{"formula": "iron boride FeB2", "sg": "R-3m, No. 166", "xc": "RPA@r2SCAN", "enthalpy of formation [eV/atom]": -0.04}
{"formula": "Ba2HgBiSb", "sg": "P21/m", "xc": "BLYP", "enthalpy of formation [eV/atom]": -0.90}